Computed values

CrFe12Ge3 (Pm-3m) by DFT-r2SCAN => magnetic moment on the chromium atom -2.31 Bohr magnetons, magnetic moment on the germanium atom -0.06 Bohr magnetons